Calculated properties

compound	system	theory	remark	barrier to pass through the sheet from its physisorption well on the upper side [eV]
one NH3 molecule on free-standing monolayer h-BN with a ten-atom hole (two fused rings) whose 8 rim atoms each carry one H	the relaxed defect's two sides differ, and one is called the upper	r²SCAN+rVV10	r2SCAN+rVV10 missed its lab check on the few such cases measured; a lower path may be missing	0.272